Computed values

With HSE, we obtain for an N dangling bond (backed by two Si and one Al) with Se in place of the N near the interface of Si3N4 on the polar faces of Al0.25Ga0.75N (1.1 Å into the amorphous Si3N4 from interface 1, the metal face, (0001), of Al0.25Ga0.75N against Si3N4) (remark: one site in one model; not checked against measurements) a passivation reaction energy (negative if exothermic) exchanging atoms with trigonal Se and N2 molecules (Fermi level at mid-gap of Al0.25Ga0.75N) of 0.58 eV.